Compound	Case	Theory	Remark	Share of the named motion in the band [%]
(101)-oriented alpha-cristobalite SiO$_2$ with 4.9 Q3 Si-OH surface sites per nm²	band of the rock of CH3 bonded to N (the 3rd highest in wavenumber of 3 such; 4 modes per cell) at the reacting site after the step O-SiMe3* + ZrCp(NMe2)3 → O-Zr(C5H5)(NMe2)2* + SiMe3(NMe2) (earlier: SiMe3(NMe2) binds at O-H and loses NMe2 as HNMe2), in-plane cell area of 1.6 nm²	r²SCAN+rVV10	the product may have lower forms	67
β-Si$_3$N$_4$(0001) functionalized with NH$_2$ at 6.0/nm² and NH at 6.0/nm²	band of the Si-N stretch of NH2 bonded to Hf and Si (the lower in wavenumber of 2 such; 2 modes per cell) at the reacting site before the step N-HfCl2(NH2)* + NH3 → N-HfCl(NH2)2* + HCl (earlier: HfCl4 binds at N-H and loses Cl as HCl, then NH3 replaces the grafted group's Cl with NH2, releasing HCl), in-plane cell area of 1.5 nm²	r²SCAN+rVV10	less sure, as it couples to atoms that were held	73